Simulation summary

r2SCAN-D4//ωB97X-D3(BJ) predicts that the gas-phase dissociative ionization e⁻ + MeOH → CH3 + OH⁺ + 2 e⁻ (parent molecule: methanol) has a thermochemical threshold E_th(0 K) of 16.61 eV.

PBE0-D3(BJ)//ωB97X-D3(BJ) predicts that the gas-phase dissociative electron attachment e⁻ + Ir(thd)(CO) → Ir(CO) + thd⁻ (thd: 2,2,6,6-tetramethyl-3,5-heptanedionato) (remark: not checked against measurements) has a thermochemical threshold E_th(0 K) of 0.93 eV.

r2SCAN-D4//ωB97X-D3(BJ) predicts that Cl⁻ formation from gaseous SiHClBr2 by electron-induced ion-pair dissociation, leaving SiHBr2⁺ (remark: not checked against measurements) has a thermochemical threshold E_th(0 K) of 8.67 eV.

CCSD(T)//ωB97X-D3(BJ) gives the gas-phase dissociative electron attachment e⁻ + BOF2 → BOF⁻ + F (remark: not checked against measurements) a thermochemical threshold E_th(0 K) of 3.21 eV.

CCSD(T)//ωB97X-D3(BJ) gives the polar dissociation of an isolated HfCl2(OH) molecule to HfCl2⁺ and OH⁻ by electron impact (remark: not checked against measurements) a thermochemical threshold E_th(0 K) of 11.49 eV.

r2SCAN-D4//ωB97X-D3(BJ) gives the gas-phase dissociative electron attachment e⁻ + GaMe2(NMe2) → GaMe2⁻ + NMe2 (remark: not checked against measurements) a thermochemical threshold E_th(0 K) of 2.30 eV.

CCSD(T)//ωB97X-D3(BJ) gives the gas-phase ion-pair formation e⁻ + GeH2(NHMe2) → GeH(NHMe2)⁺ + H⁻ + e⁻ (remark: not checked against measurements) a thermochemical threshold E_th(0 K) of 8.39 eV.

ωB97M-V//ωB97X-D3(BJ) predicts that e + VCl3I → Cl + VCl2I+ + 2e (dissociative ionization, gas phase) (remark: not checked against measurements) has a thermochemical threshold E_th(0 K) of 12.10 eV.